DFT results

According to PBEsol on r2SCAN geometries, Co solute in zirconium silicide ZrSi$_2$ in Cmcm, no. 63 (rich limits from the elemental reference phases or the onset of spontaneous vacancy formation, neglecting secondary compound phases) (remark: the same calculation in r2SCAN missed its lab check) has an equilibrium E$_a$ for Zr-vacancy-assisted diffusion from the ground-state site, Zr-rich of 11.01 eV, an activation energy for Si-vacancy-mediated diffusion at equilibrium under Zr-rich conditions, referenced to the most stable site of 2.38 eV, an activation energy for Zr-vacancy-mediated diffusion at equilibrium under Si-rich conditions, referenced to the most stable site of 6.46 eV and an equilibrium E$_a$ for Si-vacancy-assisted diffusion from the ground-state site, Si-rich of 4.66 eV.
According to DFT-r2SCAN, Fe solute in zirconium boride ZrB$_2$ in P6/mmm, no. 191 (rich limits from the elemental reference phases or the onset of spontaneous vacancy formation, neglecting secondary compound phases) (remark: this method missed its lab check; may not be converged with the cell's size; this route is in doubt) has an equilibrium E$_a$ for Zr-vacancy-assisted diffusion from the ground-state site, Zr-rich of 11.20 eV and an activation energy for Zr-vacancy-mediated diffusion at equilibrium under B-rich conditions, referenced to the most stable site of 6.71 eV.
At the PBEsol on r2SCAN geometries level, Rh solute in zirconium nitride ZrN in Fm$\bar{3}$m, no. 225 (rich limits from the elemental reference phases or the onset of spontaneous vacancy formation, neglecting secondary compound phases) (remark: the same calculation in r2SCAN missed its lab check) shows an equilibrium E$_a$ for Zr-vacancy-assisted diffusion from the ground-state site, Zr-rich of 7.37 eV, an activation energy for N-vacancy-mediated diffusion at equilibrium under Zr-rich conditions, referenced to the most stable site of 3.28 eV, an activation energy for Zr-vacancy-mediated diffusion at equilibrium under N-rich conditions, referenced to the most stable site of 2.63 eV and an equilibrium E$_a$ for N-vacancy-assisted diffusion from the ground-state site, N-rich of 10.43 eV.